{"compound": "Nb10Cr", "space_group": "C2/m", "method": "MACE-MPA-0 (machine-learned potential)", "lowest zone-center optical phonon frequency (negative if imaginary) [cm-1]": 114.9}
{"compound": "MnFe5PtNi", "space_group": "Amm2", "method": "MACE-MPA-0 (machine-learned potential)", "incompressibility [GPa]": 171}
{"compound": "Sc3Hf2N4", "space_group": "R-3m", "system": "uniaxial strain ε = +0.5% along [0001]", "method": "DFT-HSE06", "cell volume per atom [Å^3/atom]": 12.9}
{"compound": "TiSiO4", "space_group": "I41/a", "method": "revTPSS", "remark": "doubtful", "electron effective mass m* [m_e]": 3.25}